{"compound": "ZrSiGe₂O₈", "space_group": "P2/m", "method": "PBE", "ΔE_mix vs. P2/m ZrGe₃O₈ and P2/m ZrSi₃O₈ [meV atom⁻¹]": 9.188}